Calculated properties

Crystal; Space group; Case; Functional; Theoretical widest gap near the Fermi level [eV]; Theoretical gap between filled and empty levels [eV]
CdZn₃S₃Te; Cm, #8; neutral Te self-interstitial, 32-site supercell; DSH; 1.695; 1.695